The reaction O-Si(SiCl3)Cl2* + N2H4 → O-Si(SiCl3)Cl(NHNH2)* + HCl (co-reactant's ligand exchange; following O-H* + Si2Cl6 → O-Si(SiCl3)Cl2* + HCl; the grafted Si is bonded to one O of the surface; SiCl3 = trichlorosilyl) on α-cristobalite SiO2(101) with 4.9 single silanols per nm² (1.63 nm² cell) was studied in r2SCAN+rVV10, where its highest occupied level of the slab (before the step, relative to vacuum) equals -7.78 eV, its lowest unoccupied level of the slab (before the step, relative to vacuum) equals -1.76 eV, its highest occupied level of the slab (after the step, with any gaseous product gone, relative to vacuum) equals -6.72 eV and its lowest unoccupied level of the slab (after the step, with any gaseous product gone, relative to vacuum) equals -1.49 eV.
The etch step (*Ge)2(*GeH)Ge(OH) + HF(g) + HF(g) → (*Ge)(*GeH)GeF(OH) + *GeH + HF(g) (HF breaking the Ge-Ge back bond, with a second HF as the proton's relay) on OH/H-terminated Ge(100)-(2×1) (one of each per dimer, all OH on one side of the row) (reactive Ge, pre-reaction bond lengths O 1.80, Ge 2.44, Ge 2.45, Ge 2.52 Å, 2.44 Å bond broken, 1.28 nm² supercell) was studied in r2SCAN+rVV10 (remark: its k-points omit Γ, so the gap may be too wide), where its highest occupied level of the slab (before the step, relative to vacuum) equals -5.08 eV, its lowest unoccupied level of the slab (before the step, relative to vacuum) equals -3.68 eV, its highest occupied level of the slab (after the step, with any gaseous product gone, relative to vacuum) equals -5.43 eV and its lowest unoccupied level of the slab (after the step, with any gaseous product gone, relative to vacuum) equals -4.01 eV.
Within r2SCAN+rVV10, the reaction O-InMe2* + H2O → O-InMe(OH)* + CH4 (co-reactant's ligand exchange; following O-H* + InMe3 → O-InMe2* + CH4; the grafted In is bonded to one O and one OH of the surface) on hydroxylated α-Al2O3(0001) slab carrying 15.3 bridging OH groups per square nanometre (1.37 nm² surface cell) is found to have a highest occupied level of the slab (before the step, relative to vacuum) of -5.49 eV, a lowest unoccupied level of the slab (before the step, relative to vacuum) of -0.92 eV and a change in the cell's outward dipole (at the transition state, from the surface before the step) of -0.12 e Å.
The etch step (*Si)(*SiH)SiH2 → the surface without it + SiH2(g) (SiH2 leaving; once the site has reacted with 1 H2) on hydrogen-terminated silicon (110) with one Si-H bond per top-layer atom (1.25 nm² supercell) was studied in r2SCAN+rVV10 (remark: its k-points omit Γ, so the gap may be too wide), where its highest occupied level of the slab (before the step, relative to vacuum) equals -5.32 eV, its lowest unoccupied level of the slab (before the step, relative to vacuum) equals -3.25 eV, its highest occupied level of the slab (after the step, with any gaseous product gone, relative to vacuum) equals -5.33 eV and its lowest unoccupied level of the slab (after the step, with any gaseous product gone, relative to vacuum) equals -3.47 eV.